Simulation summary

[r²SCAN + SOC] AlHLiO5P [P-1, No. 2]: spin-orbit-induced spin splitting in the valence band = 0.00 meV, linear spin-splitting coefficient for holes = 0.00 eV Å, conduction-electron spin splitting = 0.00 meV, spin-splitting parameter α of the conduction band = 0.00 eV Å
[r²SCAN + SOC] O7Pa2Rb2Sr [I4/mmm, No. 139]: spin-orbit-induced spin splitting in the valence band = 0.00 meV, linear spin-splitting coefficient for holes = 0.00 eV Å, conduction-electron spin splitting = 0.00 meV, spin-splitting parameter α of the conduction band = 0.00 eV Å
[r²SCAN + SOC] NbP2Se8 [P-4n2, No. 118]: spin-orbit-induced spin splitting in the valence band = 0.00 meV, conduction-electron spin splitting = 15 meV
[r²SCAN + SOC] H4MgNa2 [I41/acd, No. 142]: spin-orbit-induced spin splitting in the valence band = 0.00 meV, linear spin-splitting coefficient for holes = 0.00 eV Å, conduction-electron spin splitting = 0.00 meV, spin-splitting parameter α of the conduction band = 0.00 eV Å